Simulation summary

Formula, Symmetry, Case, Method, Remark, Result
Y2Pd6In, P-3m1, -, DFT-r2SCAN, -, elastic stiffness c33 146.2 GPa; elastic stiffness c44 8.82 GPa; Poisson's ratio νH in the Hill approximation 0.419
Ba2NiP(11-20) surface, R3m, film thickness 4.1 Å, mBEEF, doubtful: it includes the strain energy of another functional's geometry, surface energy σ 0.41 J m-2
GaAlAsSb, P-4m2, "neutral antisite arsenic on the gallium sublattice, simulation box of 32 atoms", DD-r2SCANH, -, theoretical highest occupied to lowest unoccupied eigenvalue gap 0.187 eV
In2GaP2As, P-3m1, -, WC, -, "near-Fermi-level density of states (DOS, window half-width ≈ 0.4 eV) 0.472 states/eV per atom"